Computed values

Q: What does PET-OMat-S (machine-learned potential) give for Si substituting for As (site 2 of 3) in Ga5P2As3 [Cm] (1 in 9)?
A: The substitution energy is 1.18 eV.